B3GaAs4 (P3m1) by SevenNet-0 (machine-learned potential) => lowest optical phonon at the zone centre (negative if imaginary) 57.72 cm⁻¹
RhPt4Au4 (I4/mmm) by PBEsol => formation energy 0.09 eV per atom